DFT results

formula, symmetry, theory, result
tetragonal Ca2NiPt3Sb4, #115, r2SCAN, EFG tensor eigenvalue Vzz for Ca 0.61 ×10²¹ V/m²; electric field gradient asymmetry η at the calcium nucleus 0.38; size of the Ca NMR quadrupolar coupling CQ 0.597 MHz; highest nuclear quadrupole resonance frequency of calcium 0.126 MHz; EFG tensor eigenvalue Vzz for Ni -0.61 ×10²¹ V/m²; electric field gradient asymmetry η at the nickel nucleus 0.00
cubic PPdSr, #198, r2SCAN, EFG tensor eigenvalue Vzz for Sr 0.49 ×10²¹ V/m²; electric field gradient asymmetry η at the strontium nucleus 0.00; size of the Sr NMR quadrupolar coupling CQ 3.65 MHz; highest nuclear quadrupole resonance frequency of strontium 0.608 MHz; EFG tensor eigenvalue Vzz for P -1.61 ×10²¹ V/m²; electric field gradient asymmetry η at the phosphorus nucleus 0.00